Computed values

We ran r²SCAN on NaPbYF6 in P4_2nm and found that its mh (∥ ab) is 2.2 m_0.

We ran r2SCAN+U+rVV10 on Tl2SrMnCl6 in R-3 and found that its mh (∥ ab) is 21 m_0.

We ran r2SCAN+rVV10 on C15H14O7 in P2_1 and found that its b-axis hole mass mh,b is 7.2 m_0 and its hole band mass in a direction inclined at 2° to [100] is 24 m_0.

We ran r2SCAN+rVV10 on C9H11CdCl2NO6 in P-1 and found that its hole effective mass at 18 degrees from the direction perpendicular to the ab plane is 4.8 m_0 and its effective mass of holes in a direction inclined at 25° to [110] is 31 m_0.

When Fe2GeI8 in C2/m is calculated with r2SCAN+U+rVV10, the b-axis hole mass mh,b is 3.9 m_0, the hole effective mass at 31 degrees from the direction perpendicular to the ab plane is 4.5 m_0 and the effective mass of holes in a direction inclined at 7° to [10−1] is 6.0 m_0.

We ran r²SCAN on NiInIO6 in P4_2nm and found that its mh (∥ ab) is 25 m_0 and its mh* (∥ c) is 13 m_0.

We ran r²SCAN on SrV2TeO8 in C2/m and found that its b-axis hole mass mh,b is 2.4 m_0, its effective mass of holes in a direction inclined at 13° to [101] is 2.6 m_0 and its effective mass of holes in a direction inclined at 22° to [10−1] is 13 m_0.

When LiAuCl4 in C2/c is calculated with r2SCAN+rVV10, the b-axis hole mass mh,b is 0.92 m_0, the mh* (⊥ ab plane) is 3.5 m_0 and the m*h,a is 11 m_0.